formula; space group; system; functional; result
AlN; P63mc; Sn replacing Al at a screw-type threading dislocation with a c-type Burgers vector, screw dislocation, b = [0001], line parallel to b, lowest-energy core configuration found, 1 defect per 10.0 Å of dislocation length; r2SCAN meta-GGA; "distance from Sn to its nearest atom (in the bulk, charge +1) 2.03 Å; Löwdin charge of Sn (in the bulk, charge +1) 1.47 e"
SiC; P63mc; Si-site Sn at the Si-core 90° partial (Shockley type, basal plane), 4H polytype, Burgers vector 1/3⟨1-100⟩, line along ⟨11-20⟩, glide plane (0001), core structure: glide set, with the single-period reconstruction, one defect per 12.3 Å of line; r2SCAN meta-GGA; "distance from Sn to its nearest atom (at the core, charge 0) 2.11 Å; Löwdin charge of Sn (at the core, charge 0) 1.09 e; distance of its best site from the core's centre (charge 0) 2.4 Å; excess Voronoi volume of its best site in the clean core (charge 0) 6.2 %"
GaAs; F-43m; Sn on Ga's site at the perfect screw dislocation, Burgers vector 1/2⟨110⟩, line along ⟨110⟩, core structure: glide set, reconstructed with a double period, one defect per 16.0 Å of line; r2SCAN meta-GGA; "distance from Sn to its nearest atom (at the core, charge +1) 2.59 Å; Löwdin charge of Sn (at the core, charge +1) 0.36 e; distance of its best site from the core's centre (charge +1) 1.2 Å; excess Voronoi volume of its best site in the clean core (charge +1) 5.5 %"